Sn$_{3}$As$_{4}$ (tin arsenide) in P$\bar{4}$3m, no. 215, temperature: 900, bands: hse06, doping: 19 by Boltzmann transport at a constant relaxation time (r2SCAN's bands fitted to HSE06's, with spin-orbit coupling) -> thermopower at n = 10¹⁹ cm⁻³ and T = 900 K within the constant scattering time approximation -413 μV/K, conductivity mass of electrons (n = 10¹⁹ cm⁻³, T = 900 K) 0.33 mₑ, electron Fermi-surface complexity factor (carrier density 10¹⁹ cm⁻³, T = 900 K) 3.9, doping-optimized n-type power factor at 900 K for a 10 fs scattering time 64.9 μW/(cm K²), maximum n-type power factor along the best axis at 900 K (τ = 10 fs) 64.9 μW/(cm K²), ratio of the maximum n-type power factor along the best axis to the worst-axis power factor at the same carrier concentration and 900 K 1.0
Ba$_{3}$Al$_{2}$Sb$_{4}$ (barium aluminum antimonide) in Pnma, no. 62, temperature: 900, doping: 19 by a constant relaxation time in r2SCAN with spin-orbit coupling -> thermopower at n = 10¹⁹ cm⁻³ and T = 900 K within the constant scattering time approximation -478 μV/K, CRTA Seebeck coefficient α at n$_{h}$ = 10¹⁹ cm⁻³ and T = 900 K 380 μV/K